At the DFT (PBE) level, LuScTa2O8 [#5] (remark: doubtful) shows an average electron effective mass of 1.44 m0. According to DFT (PBEsol), InGaAl2N4 [#6] (-2.4% biaxial strain parallel to (010)) has an average electron effective mass of 0.21 m0.